Calculated properties

With DD-PBE0 on HSE06 geometries, we obtain for substitutional Os on the Ga site in monoclinic InGaZnO<sub>4</sub> (P2/m, monoclinic) (Ga and Zn ordered in rows, charge +3, spin 1, about Cs symmetry, nucleus: O with 1 Os at 1.89 Å and 3 In at 2.30 to 2.39 Å, 1.89 Å from the atom with the most spin) a Fermi contact hyperfine coupling a<sub>iso</sub> of ¹⁷O of -6.14 MHz, a ¹⁷O dipolar hyperfine coupling T (A∥ = a<sub>iso</sub> + 2T) of 7.52 MHz, a C<sub>Q</sub>(¹⁷O) of -3.89 MHz and a net unpaired spin inside the atomic Voronoi polyhedron of 0.173 electrons. With HSE06-D3(BJ)//r2SCAN+rVV10, we obtain for the reaction O-H* + MoOCl4 → O-MoOCl3* + HCl at a full inhibitor layer of ethanol (bound by EtOH + OH* → C2H5O* + H2O; 3.4 per nm²), less one molecule per cell, on amorphous SiO2 with 4.1 OH per nm² (1.45 nm² cell) (remark: not checked against measurements; one patch of a glass that a learned potential made; the slab has a lower form) a ΔE, separated reactants → adsorbed products of -0.45 eV. Calculations on B substitution for Si at the (111) TB in MnP-type NiSi (substituting on the most compressed Si site, one solute atom per 1.14 nm²) with DFT-r2SCAN (remark: not checked against measurements) yield an E<sub>seg</sub> relative to a substitutional site in bulk NiSi (negative if bound) of -0.14 eV. Calculations on gaseous Fe(CO)2(NO)2⁺ (doublet, cation of: dicarbonyldinitrosyliron) with ωB97X-D3(BJ) yield a charge on the Fe atom from Hirshfeld population analysis (HPA) of 0.29 e, a sum of the C and O Hirshfeld charges in each carbonyl ligand of 0.24 e, a Hirshfeld charge on each nitrosyl ligand of 0.12 e, a Fe Hirshfeld spin population of 2.76, a Hirshfeld α − β electron population per carbonyl ligand of 0.04 and a Hirshfeld spin population on each nitrosyl ligand of -0.92. Calculations on a substrate-free Hf<sub>0.5</sub>Zr<sub>0.5</sub>O<sub>2</sub> film with a thickness of 4 cation layers, cut parallel to the (001) plane of the polar Pca21 crystal (polar axis c, Hf and Zr in alternate planes, 1×2 cell, with 1 × (O²⁻ added on the positive face and O²⁻ taken off on the negative face) per 53 Å² cell) with HSE06 on r2SCAN+rVV10 geometries (remark: not checked against measurements; it may have no barrier to the lower form; rough, as the bare film leaves this phase; only metastable) yield a reaction energy per pair of charges placed on the surfaces, relative to the clean slab (negative if favourable) of 3.177 eV. With ωB97M-V//ωB97X-D3(BJ), we obtain for the gas-phase dissociative electron attachment e⁻ + GeH2(NMe3) → GeH2⁻ + NMe3 (remark: not checked against measurements) an E<sub>th</sub> (thermochemical, 0 K) of 0.14 eV. Calculations on the H-transfer step from adsorbed CH<sub>3</sub>CH(CH<sub>3</sub>)CH<sub>3</sub> to the Ru(10-11) surface, CH<sub>3</sub>CH(CH<sub>3</sub>)CH<sub>3</sub>* → CH<sub>3</sub>C(CH<sub>3</sub>)CH<sub>3</sub>* + H* with RPBE//rev-vdW-DF2 yield an E<sub>a</sub>,app (from the gas-phase reactant) of 1.25 eV. Calculations on HI on an initially clean (110) surface of NiAl (coverage 1.08 per nm², intact) with r2SCAN+rVV10 (remark: at best metastable, as a reacted form is lower in r2SCAN+rVV10) yield a shortest H-Ni bond length between adsorbate and surface of 1.82 angstrom and a largest change in I-H bond length on adsorption of 0.134 angstrom.